Simulation summary

Crystal & System & Functional & Remark & Length of the newly formed Si–F bond in the product [Å] & O-H bond length of the shorter new bond in the product structure [Å] & Equilibrium length of the longer new O-H bond in the product [Å] \\
\hline
amorphous SiO2 with 1.4 free OH per nm² & etch step (*O)3Si(OH) + HF(g) → (*O)2SiF(OH) + *OH (HF breaking the Si-O back bond, with a neighbouring group of the surface as the proton's relay), at the Si that starts bonded to O at 1.62, O at 1.64, O at 1.64 and O at 1.66 Å, whose 1.64 Å bond breaks, 1.45 nm² cell & r2SCAN+rVV10 & one patch of a glass that a learned potential made; one site of one small amorphous model; other bonds change too; the surface is metastable, as it has a lower form & 1.58 & 0.96 & 0.96 \\